## AgCuSn in F-43m, (110) surface, 10.7 Å film
DFT-r2SCAN results
remark: doubtful
density of states within about 0.2 eV of the Fermi level: 0.427 states/eV per atom

## Mg4Al2Ta2SeN7 in P1, far pair
DFT-PBEsol results
interaction energy of the pair (negative for attraction): -0.767 eV

## Hf3Ti2C2N3 in Imm2
r2SCAN+SOC results
density of states within about 0.4 eV of the Fermi level: 0.296 states/eV per atom

## PdZrMoSe6 in Cm, neutral B interstitial, 27-atom cell, from the pure elements
r2SCAN+rVV10 results
defect formation energy: 1.4 eV

## Ti3Co4Cu in R-3m, Pt incorporated on the Co sublattice (next to 6 Co, 3 Cu and 5 Ti), sublattice concentration 1/16
DFT-r2SCAN results
lattice constant a: 4.154 Å
lattice constant c: 20.40 Å
mean distance from the doped site to its 14 nearest neighbours: 2.757 Å
change in volume per atom: 4.506 %

## VPtGa in I4mm, (110) surface, 9.8 Å film
HSEsol results
density of states within about 0.2 eV of the Fermi level: 0.482 states/eV per atom

## CrGaSe3 in Cmc21, sheet, 2 layers
SOGGA results
electron affinity: 4.9 eV

## Mo8Ru in I4/mmm
DFT-r2SCAN results
volume: 15 Å³ per atom

## (001) Sr2Pd surface in Pnma, 4.8 Å slab
r2SCAN+SOC results
work function: 2.2 eV

## (110) Nb4Mo surface in I4/m, 15.4 Å slab
DFT-HSE06 results
work function: 3.6 eV

## MgAgInSe3 in Cm, (010) surface, 8.5 Å film
DFT-PBEsol results
ionization potential: 5.7 eV

## HfAs in R3m, neutral C interstitial, supercell of 28 atoms, under hafnium-rich conditions
r2SCAN+SOC results
remark: doubtful: it includes the strain energy of another functional's geometry
defect formation energy: 2.8 eV

## (001) Cu4Al surface in P21/m, 12.7 Å slab
DFT-r2SCAN results
surface energy: 1.9 J/m²

## Pd4Cu in I4/mmm
DFT-r2SCAN results
lattice constant a: 2.748 Å
lattice constant c: 18.87 Å

## Co3Ni5 in Cmmm
DFT-HSE06 results
energy of formation: -0.1 eV per atom

## rock-salt CaO in Fm-3m, Pt substituting for Ca, 1 in 16
DFT-PBEsol results
remark: doubtful
calculated widest gap near the Fermi level: 1.127 eV
lab value: undoped CaO (Fm-3m): band gap 6.9 eV (direct, from optical data)

## LaAuPH in P3m1
PET-OMat-S+D3(BJ) (machine-learned potential) results
shear modulus (Hill average): 49.73 GPa
Young's modulus (Hill average): 126.2 GPa
elastic constant C11: 189.1 GPa
elastic constant C12: 73.84 GPa
elastic constant C13: 56.92 GPa
elastic constant C33: 106.1 GPa

## HfTiMoNi in P4mm, (110) surface, 4.5 Å film
DFT-PBEsol results
remark: doubtful
density of states within about 0.2 eV of the Fermi level: 1.230 states/eV per atom

## Li2AlGaTe2Se2 in P1
optB88-vdW results
remark: doubtful: it includes the strain energy of another functional's geometry
energy of mixing from Li2AlGaTe4 and Li2AlGaSe4 in the Pc structure: 12.14 meV/atom

## Cu2InO4 in I41/a, neutral He interstitial, 28-atom simulation cell
DFT-r2SCAN results
remark: doubtful: the smearing may have much effect on the result
net spin moment of the cell: 3.986 μB

## Y2CuAl3 in P63/mmc
SevenNet-l3i5 (machine-learned potential) results
volume: 19 Å³ per atom

## MgLa2Si2 in P4/mbm, Ba substituting for La, 1 in 12
DFT-HSE06 results
substitution energy: 1.5 eV

## (001) Ti2Sn surface in Cmcm, 11.1 Å slab
DFT-r2SCAN results
mean distance to the nearest neighbour: 2.837 Å
distance between the film's outermost nuclei: 9.063 Å
shortest distance between two atoms: 2.794 Å

## Ba2GeTe4 in P21/m
GAM results
volume: 42 Å³ per atom